First-principles data

Task: estimate the r²SCAN result for CsNaOsO4 [I-4].
Answer: CBM effective mass 4.43 mₑ

Task: estimate the GLLB-SC result for ordered Al0.5Ga0.5PTe2Se2 [P1, #1] (+0.5% uniaxial strain along [100]).
Answer: CBM effective mass 0.66 mₑ

Q: What does v2-sregTM give for Sr4PBiS [I4mm] (at 2 GPa) (remark: doubtful)?
A: The CBM effective mass is 0.14 mₑ.

Q: What does HSE give for InAl2As2Sb [Cm, #8] (on the lattice of InAl2P2Sb) (remark: doubtful)?
A: The CBM effective mass is 0.32 mₑ.

Q: What does GGA-PBEsol give for ordered Mg0.5Cd0.5S0.5Te0.5 [R3m, #160]?
A: The CBM effective mass is 0.13 mₑ.

Task: estimate the GGA-PBEsol result for In2Ga3Al2P7 [R3m, #160] (+1.5% uniaxial strain along [1-100], other dimensions held).
Answer: CBM effective mass 0.12 mₑ

Task: estimate the r²SCAN result for Cs2Cu2Cd2Se3S [Cm] (+2.25% uniaxial strain along [100]).
Answer: CBM effective mass 0.32 mₑ

Q: What does GGA-PBEsol give for Li2CdTe2 [P21/m, #11]?
A: The CBM effective mass is 0.34 mₑ.

Q: What does LDA give for monoclinic hafnium(IV) oxide [P21/c, #14] (-0.75% biaxial strain in the (001) plane)?
A: The CBM effective mass is 1.22 mₑ.

Task: estimate the r2SCAN+D3(BJ) result for C7H8O2Te [P-1, #2].
Answer: CBM effective mass 2.29 mₑ

Task: estimate the HSEsol result for Mg2YSbO6 [R3] (+3.6% shear strain between [0001] and [1-100]).
Answer: CBM effective mass 0.42 mₑ

Task: estimate the mBJ result for Hg3SbI3 [Pm].
Answer: CBM effective mass 0.12 mₑ